Simulation summary

DD-RSH-CAM run on polar orthorhombic HfO₂ (Pca2₁), W at the Hf position (remark: spin-orbit coupling matters here, and is left out; less sure for a partly filled d or f shell) finished: transition level above valence band (+2/+1) = 3.53 eV, transition level below conduction band (+2/+1) = 3.57 eV, transition level above valence band (+1/0) = 3.93 eV, transition level below conduction band (+1/0) = 3.17 eV, transition level above valence band (0/-1) = 5.39 eV, transition level below conduction band (0/-1) = 1.71 eV
ωB97M-V//ωB97X-D3(BJ) run on gaseous AsHBr2, name: dibromoarsine finished: change in the cation's energy on relaxing from the neutral's geometry = -0.32 eV, change in the anion's energy on relaxing from the neutral's geometry = -1.51 eV
LAK on r²SCAN geometries run on In-Zn-O in the amorphous phase (In:Zn at. ratio 5:1), O atom (bonded to 2 In and 2 Zn; 3.21 Å from the defect) at interstitial H (charge -1; as a hydroxyl; nearest metals Zn at 2.5 Å, In at 2.6 Å, In at 2.8 Å, In at 2.9 Å and In at 2.9 Å) (remark: such values missed their lab check; a learned potential made the glass; it may ionize in a larger cell; metals trap two of the electrons, and in HSE06 such forms are almost never as stable as charge +1; includes a lasting rearrangement of the glass) finished: quadrupole coupling C_Q of ¹⁷O = 2.01 MHz
ωB97M-V//ωB97X-D3(BJ) run on the gas-phase dissociation SF2Cl⁻ → SF2⁻ + Cl (remark: not checked against measurements) finished: dissociation energy at 0 K = 3.12 eV
DD-r²SCAN run on Si, Cu at an interstitial site, spin magnetic moments of 0 and 1 μB in charge states +1 and 0, respectively (remark: such values missed their lab check) finished: emission width at 0 K (electron capture at charge +1) = 0.04 eV, emission width at 0 K (hole capture at charge 0) = 0.04 eV
HSE06 ΔSCF on r²SCAN+rVV10 geometries run on α-cristobalite SiO₂(101) slab with single (Q3) silanols at a coverage of 4.9 nm⁻², surface O atom (bonded to H and Si, and to Hf of the adsorbate; level with the adsorbate-free surface's top heavy atom) beside the adsorbed product of the step O-H* + Hf(OMe)4 → O-Hf(OMe)3* + MeOH, adsorbed at a surface density of 0.61 × 10¹⁴ per cm² (remark: its lab check passed, but had no case like this; the product may have lower forms) finished: core-level O 1s binding energy (from the vacuum level of the adsorbate-free surface, calibrated to one measured line) = 539.52 eV, core-level O 1s binding-energy shift (relative to the substrate's own line) = 1.57 eV
PBE0-D3(BJ)//ωB97X-D3(BJ) run on the gas-phase dissociative ionization e⁻ + GeHMe2 → GeMe2 + H⁺ + 2 e⁻ (remark: not checked against measurements; a structure keeps a stray imaginary mode) finished: thermochemical threshold energy at 0 K = 15.94 eV
PBEsol run on wurtzite GaN with Ca on 6.25% of the cation sites and compensating vacancies on 2.08% of the N sites, fully relaxed, single Ga₄₅Ca₃N₄₇ SQS (remark: not checked against measurements) finished: lattice constant a = 3.220 Å, lattice constant c = 5.218 Å